Simulation summary

r2SCAN gives SrGa2(SeO3)4 [P-1] a principal EFG component Vzz at the Sr site of 2.80 ×10²¹ V/m², a quadrupole asymmetry parameter for strontium of 0.49, a magnitude of the Sr quadrupole coupling constant of 20.6 MHz and a Sr NQR frequency ν_NQR (highest line) of 3.37 MHz.